First-principles data

| Formula | Space group | Case | Method | Remark | Result | measured |
|---|---|---|---|---|---|---|
| (11-20) TlAlPAs surface | P3m1 | film 8.2 angstroms in thickness | optB86b-vdW | - | calculated band gap E_g 0.98 eV | - |
| Ru2FeSn | Fm-3m | (110) surface, 8.7 Å film | SevenNet-l3i5 (machine-learned potential) | - | E_surf 1.60 J m-2 | - |
| Ta4NbC5 | R-3m | Si_C center (site 2 of 3), 1-in-20 replacement | PBEsol | - | lattice constant a 3.169 Å; lattice parameter c 38.81 Å; doped-site bond distance d_avg, averaged over the 6 nearest neighbours 2.412 Å; ΔV/V (per-atom volumes) 2.528 % | - |
| (100) tetragonal YOF surface | P4/nmm | film 5.7 angstroms in thickness | HSE06@PBE | - | electron affinity 1.13 eV | - |
| willemite-II Si3N4 | - | V_N (q = 0) center, 28 atoms per supercell | WC | - | calculated largest gap near E_F 1.870 eV; calculated energy gap between occupied and unoccupied states 0.000 eV | undoped Si3N4 (amorphous): band gap = 5.0 eV (approximate value) |
| (010) Ga2AsN surface | Cm | film 16.0 angstroms in thickness | PBEsol | - | mean nearest-neighbor separation 2.060 Å; distance between the top and bottom atomic planes of the slab 15.53 Å; minimum nearest-neighbour distance 1.854 Å | - |
| CdHgS2 | Cm | - | LDA | doubtful: it includes the strain energy of another functional's geometry | E_form -0.48 eV atom⁻¹ | - |
| Nb2Cr2CN | P4mm | - | SevenNet-0 (machine-learned potential) | - | incompressibility 258 GPa | - |
| In3AlP3Sb | R3m | V_Sb (q = 0) center, 32 atoms per supercell | HSE06 | doubtful | total spin moment per cell 0.500 μ_B; maximum local spin moment 0.078 μ_B | - |
| PtPdGe2 | Pmn21 | (100) surface, 3.7 Å film | PBEsol | - | mean nearest-neighbor separation 2.513 Å; distance between the top and bottom atomic planes of the slab 2.773 Å; minimum nearest-neighbour distance 2.513 Å | - |
| HfCoNiSi2 | I-4m2 | - | PBE | - | magnetization M 0.15 Bohr magnetons per atom | - |
| ScNbO4 | I-4m2 | - | r²SCAN | - | volume 13.2 Å³/atom | - |
| (001) C49 TiSi2 surface | - | film 7.1 angstroms in thickness | PBEsol | - | E_surf 1.88 J m-2 | - |
| α-Ti | P63/mmc | (0001) surface, 18.3 Å film | PBE | doubtful: it includes the strain energy of another functional's geometry | E_surf 1.99 J m-2 | Ti (P63/mmc): mean surface energy = 1.7 J/m² |
| (111) L12 MnNi3 surface | - | film 8.1 angstroms in thickness | PBE | - | N(E) within ~0.2 eV of E_F 1.148 states/eV per atom; spin polarization near E_F -15.17 %; maximum local spin moment 3.550 μ_B | - |
| (010) RbK5Cl6 surface | C2/m | film 13.4 angstroms in thickness | PBEsol | - | electron affinity 1.45 eV | - |
| (001) MoPt2-type VPt2 surface | - | film 8.4 angstroms in thickness | rev-vdW-DF2 | - | E_surf 2.63 J m-2 | - |
| Pt3Au | C2/c | neutral Au vacancy, 32-atom cell | PBEsol | - | mean outward displacement of first-shell atoms from the defect site -0.069 Å; maximum host-atom displacement Δr_max 0.100 Å | - |
| (010) Ta2O5 surface | Pmmn | film 19.5 angstroms in thickness | PBEsol | - | electron affinity 4.76 eV | Ta2O5 (phase not stated): electron affinity = 3.3 eV |
| La | - | (0001)-cut slab, approximately 12 Å thick | PBEsol | - | work function φ 3.32 eV | - |
| Sc2AlN3 | Immm | Ti substituting for Sc, 1 in 10 | PBE | - | substitutional energy 0.33 eV | - |
| tsumoite (BiTe) | - | S_Te center (site 3 of 3), 1-in-18 replacement | r²SCAN | doubtful: it includes the strain energy of another functional's geometry | substitutional energy -0.01 eV | - |
| 3C-SiC | F-43m | - | r²SCANh | - | calculated largest gap near E_F 2.317 eV; calculated energy gap between occupied and unoccupied states 2.317 eV | band gap = 2.2 eV (β (cubic, diamond-type)) |
| Na2Mg2SbAs | Pmma | - | PBEsol | - | volume 24.9 Å³/atom | - |